crystal  symmetry  system  method  result
TaMo7Ga4C4  Aem2  far pair  GGA-PBEsol  density of states N(E) averaged over approximately EF ± 0.4 eV 0.572 states/eV per atom; E(pair) − E(isolated defects) 0.018 eV
Nb2CN  P-6m2  Si_C center, 1 in 8  HSE  density of states N(E) averaged over approximately EF ± 0.4 eV 0.329 states/eV per atom
Ti3TaC  C2/m  -  r²SCAN  density of states N(E) averaged over approximately EF ± 0.4 eV 0.880 states/eV per atom
HfTiN  P3m1  Ti_Hf^× center, 27-atom cell  SG4  density of states N(E) averaged over approximately EF ± 0.4 eV 0.780 states/eV per atom